Simulation summary

Q: What does LAK give for H_O in a stack of (010)-oriented m-HfO2 between (001)-oriented TiN electrodes (1.8 Å from the outermost atomic plane of the electrode at interface 1, coordinated by 3 Hf and 1 Ti, 9.4×10¹³ cm⁻²) (remark: one site in one model; not checked against measurements)?
A: The defect formation energy at the electrode Fermi level, referenced to H2 and O2 molecules is 5.03 eV.